Li3TcO4 (Pmmn) by r2SCAN meta-GGA → energy above the convex hull 0.0 meV atom⁻¹, E_coh per atom 4.81 eV atom⁻¹, D_calc 3.75 g/cm3